Simulation summary

Fe2Pt [Fd-3m], neutral Fe-on-Pt antisite, 24-atom cell by r2SCAN => average outward displacement of the defect's nearest neighbors -0.018 Å, maximum host-atom displacement 0.041 Å
Sr3GeO [Pnma] by HSE06 => calculated bandgap energy 0.76 eV
Mg$_2$ZnHgSe$_2$Te$_2$ [Amm2, no. 38] by MACE-MPA-0 (machine-learned potential) => bulk modulus K 40 GPa
Y$_2$GeCl$_2$ [R$\bar{3}$m, no. 166], neutral hydrogen interstitial ($\mathrm{H_{i}}$), 35-atom cell by r²SCAN+D3(BJ)-ATM => calculated largest gap near E$_F$ 0.227 eV, calculated E$_{LUMO}$ − E$_{HOMO}$ 0.000 eV